{"compound": "Si2H6 adsorbed on Ru(0001) precovered with 11.8 F per nm²", "system": "1.02 nm² cell", "method": "r2SCAN+rVV10//rev-vdW-DF2", "remark": "the same calculation in rev-vdW-DF2 missed its lab check on clean surfaces; it may split as it lands", "surface binding energy of the adsorbate, Eb (negative if bound) [eV]": -1.29}
{"compound": "HI(ads) on Mo(110) with an initial EtCp coverage of 2.3 per nm²", "system": "1.75 nm² cell", "method": "rev-vdW-DF2", "remark": "this method missed its lab check on clean surfaces; an adsorbed state may be short-lived; only a state on top of the layer, and a chemisorbed one may have been missed", "surface binding energy of the adsorbate, Eb (negative if bound) [eV]": -0.30}